Within LDA, Cd4SSe2Te [Pmm2] is found to have a mean atomic volume of 28.1 Å3/atom. HgAg$_2$SiS$_2$Se$_2$ [Fmm2, #42] was studied in WC, where its mean atomic volume equals 23.8 Å3/atom. Within r2SCAN, chalcopyrite MgSiAs$_2$ is found to have a mean atomic volume of 23.4 Å3/atom. Within r2SCAN, Cu$_4$CaBaSi$_4$N$_2$ [Cmmm, #65] is found to have a mean atomic volume of 15.7 Å3/atom. Within HSE06, AlCd$_2$AgTe$_4$ [I-42m, #121] (under biaxial strain of +1.5% in the (001) plane) is found to have a mean atomic volume of 33.4 Å3/atom. Within r2SCAN, Bi$_3$In$_4$SbS$_{12}$ [Pm, #6] is found to have a mean atomic volume of 24.5 Å3/atom. Within r2SCAN, NaK$_2$H$_2$F [Cm, #8] (under biaxial strain of +1.2% in the (001) plane) is found to have a mean atomic volume of 18.8 Å3/atom. Within r2SCAN, LaTiO [P4/nmm] is found to have a mean atomic volume of 17.9 Å3/atom. Within rigid-ion Morse (force field), Sr2SiGeO6 [P21] is found to have a mean atomic volume of 15.5 Å3/atom. AuCoCaGe$_2$ [F222, #22] was studied in HSE06 (remark: doubtful), where its mean atomic volume equals 19.1 Å3/atom. Within r2SCAN, Zn$_5$Mg$_2$STe$_6$ [R3m, #160] is found to have a mean atomic volume of 28.6 Å3/atom. LiAgPb2I6 [R3] (at 2 GPa) was studied in r2SCAN, where its mean atomic volume equals 35.3 Å3/atom.